GGA-PBE predicts that Li2TlIn [F-43m] has a computed bandgap of 0.0 eV.
GGA-PBE gives a sheet of GaSe (+1.2% biaxial strain in its plane) a lowest q = 0 optical phonon frequency ν$_{opt}$ (minus sign if imaginary) of 53.76 cm-1.